Q: What does r2SCAN+rVV10 give for an m-Hf$_{0.5}$Zr$_{0.5}$O$_2$ (001) slab in vacuum (P21/c, 4 cation layers) (Hf and Zr in alternate planes, with 2 × (O replaced by 2 F) on each face per 27 Å² cell) (remark: not checked against measurements)?
A: The surface stress along the cell's 5.11 Å edge (positive if tensile) is -1.01 N/m, the surface stress perpendicular to the cell's 5.11 Å edge (positive if tensile) is -0.17 N/m and the magnitude of the shear surface stress along the cell's 5.11 Å edge is 1.37 N/m.